DFT results

- hexagonal lanthanum(III) oxide, point defect Ge(La), net spin 1 μB at charge 0 and 0 μB at charge -1, in a metastable form at charge -1: DD-r2SCAN (remark: one charge is never the lowest (negative U); the host also self-traps holes; such values missed their lab check) vertical emission energy for recombination of a valence band hole with the defect in charge state -1 1.67 eV, vertical optical ionization energy, hole to the valence band, initial charge state 0 5.29 eV
- dissociation of adsorbed RuH2 into adsorbed RuH and H on the Al/Ru-terminated RuAl(110) surface: r2SCAN+rVV10//rev-vdW-DF2 (remark: this method puts whole depositions too far uphill; the energy of spin polarization is rev-vdW-DF2's; the slab's lower magnetic state isn't used) ΔE_rxn (species adsorbed separately) -0.37 eV